Computed values

According to rev-vdW-DF2, GeBr4(cr) (molecular solid, space group: P21/c, formula units per primitive cell: 4) has a density of 3.831 g/cm³, a lattice constant along the unique axis of 6.745 Å and a lowest optical phonon wavenumber at Γ of 20 cm-1. According to r²SCAN (VASP), thallium substituting for silicon at a double Shockley-type stacking fault on (0001), (6,2) in Zhdanov notation, in carborundum (SiC) (P63mc) (4H, Zhdanov symbol read toward the Si-face, q = -1, referenced to its hexagonal site in bulk on the low-energy side of the polar stacking fault) (remark: not checked against measurements; uncertain by about 0.01 eV from the potential step across the fault) has a site energy (0.9 Å from the fault's middle towards the anion face, in cubic stacking) of 0.210 eV, a site energy (1.6 Å from the fault's middle towards the cation face, in cubic stacking) of 0.142 eV, a site energy (3.5 Å from the fault's middle towards the anion face, in cubic stacking) of 0.277 eV, a site energy (4.1 Å from the fault's middle towards the cation face, in cubic stacking) of 0.076 eV and a site energy (14.2 Å from the fault's middle towards the cation face, in cubic stacking) of 0.087 eV. According to PBEsol on r²SCAN+rVV10 geometries, B1 MgO with 1 substitutional Be on the Mg sublattice per 16-formula-unit supercell ((111) film, 0% epitaxial strain, R3m structure, pseudocubic cell with a ≤ b ≤ c) (remark: not checked against measurements) has a mean Born effective charge of O along a of -1.97 e, a mean Born effective charge of O along b of -1.97 e and a mean Born effective charge of O along c of -1.97 e. According to rev-vdW-DF2, an ordered monolayer of the phosphonic acid C11H26NO3P (R-PO(OH)2 → RPO3H* + H*, R = 11-aminoundecyl, H* on a surface anion) on clean Cu2O(111) surface (remark: not checked against measurements; a non-stoichiometric surface may be more stable; a small difference, which magnifies errors; at one density or more, not every molecule is bonded to the surface; at one density or more, protons moved, so the layer isn't quite the equation's product; at one density or more, includes a rearrangement of the surface) has a reaction energy per added molecule (on going from 3.23 to 4.84 per nm², negative if favourable) of -2.5 eV. According to RPBE-D3//r²SCAN+rVV10, WF6 on a-Si3N4 with 4.3 NH2 and 4.3 NH per nm² (molecular adsorption, coverage 0.86 nm⁻²) (remark: not checked against measurements; partly dissociated, with a bond stretched by over 18%; one small patch, and a learned potential made the glass; the surface is metastable, as it has a lower form) has an adsorption energy (negative if bound) of -0.73 eV. At the LAK on r²SCAN geometries level, a Zn atom (bonded to 4 O; 3.60 Å from the defect) at interstitial H (charge -1; as H on metal; nearest metals Zn at 1.7 Å, Zn at 1.7 Å, Zn at 2.6 Å, Zn at 2.6 Å and Zn at 2.7 Å) in amorphous In-Zn-O with In:Zn = 1:3 (remark: such values missed their lab check; a learned potential made the glass; usually not the lowest form at this charge) shows a quadrupole coupling C_Q of ⁶⁷Zn of -12.9 MHz. At the CCSD(T)//ωB97X-D3(BJ) level, the gas-phase dissociative electron attachment e⁻ + Sc(vinyl)Cl2 → Sc(vinyl)Cl⁻ + Cl (remark: not checked against measurements; spin-contaminated) shows a thermochemical threshold energy at 0 K of 4.39 eV. According to DFT (PBEsol), polar orthorhombic (Pca21) ZrO2 with B on 6.25% of the cation sites and compensating vacancies on 1.56% of the O sites (stress-free, one quasi-random Zr30B2O63 cell) (remark: not checked against measurements) has a mean optical permittivity of 5.33. According to transition-state theory on optB88-vdW//r²SCAN+rVV10, (3-aminopropyl)triethoxysilane adsorbed on bare (0001) face of ruthenium (slab cell with a surface area of 1.01 nm²) (remark: not checked against measurements; crowded by its periodic images) has a Arrhenius activation energy of molecular desorption (250 °C) of 2.25 eV, a log10 of the rate constant of molecular desorption in s⁻¹ (150 °C) of -6.2, a log10 of the rate constant of molecular desorption in s⁻¹ (250 °C) of -1.0, a log10 of the rate constant of molecular desorption in s⁻¹ (350 °C) of 2.4 and a log10 of the rate constant of molecular desorption in s⁻¹ (450 °C) of 4.9. According to RPBE on rescaled r²SCAN geometries, a substrate-free layer, 0.78 nm thick, parallel to the (001) plane of moly disilicide (MoSi2) (I4/mmm) (6 atomic layers thick, terminated on each side by Si 1.29 Å above the next Mo plane before relaxation, ordered top-side N adsorption at 9.7×10¹⁴ atoms/cm², [010] transport at 300 K) (remark: not checked against measurements) has a ballistic conductance per width (Fermi level shifted by -0.2 eV) of 2.57 G₀/nm, a ballistic conductance per width (Fermi level shifted by -0.1 eV) of 3.85 G₀/nm, a ballistic conductance per width (Fermi level shifted by +0.1 eV) of 6.17 G₀/nm and a ballistic conductance per width (Fermi level shifted by +0.2 eV) of 5.97 G₀/nm. At the harmonic transition-state theory on optB88-vdW//rev-vdW-DF2 level, CH2CHCCH_ad → CH2CHCC_ad + H_ad on PtSi (011) (Si-terminated, axes b < a < c) (remark: the same calculation in rev-vdW-DF2 missed its lab check on barriers) shows a log10 of the forward rate constant in s⁻¹ (200 °C) of -7.1, a log10 of the forward rate constant in s⁻¹ (300 °C) of -3.6, a log10 of the forward rate constant in s⁻¹ (400 °C) of -1.1 and a log10 of the reaction probability per collision from the gas (300 °C) of 0.0. At the ωB97M-V/SMD//B3LYP-D4 level, the fourth transition state in the aqueous cleavage of the Si-N bond of Si(NH2)F2-N(SiH3)2 (a cluster model of silicon nitride) by water (3 further explicit waters, in pure water, associative path; at this point: 3 H transfers) shows a Si-N Wiberg bond order (bond to the leaving group) of 0.53, an intrinsic atomic orbital charge on the central Si of 1.85 e and an intrinsic atomic orbital charge on the leaving N of -1.27 e.